a-SiO<sub>2</sub> (4.1 Si-CH<sub>3</sub>/nm²), C atom (in a molecule with no bond to the surface; bonded to 2 C and 2 Co) of intact adsorbed dicobalt hexacarbonyl tert-butylacetylene, adsorption density 0.69 nm⁻²
functional: PBEsol ΔSCF on r²SCAN+rVV10 geometries
remark: not checked against measurements; one small patch, and a learned potential made the glass
core-level C 1s binding-energy shift (relative to C bonded to 2 C and 2 Co in gaseous CCTBA): -0.98 eV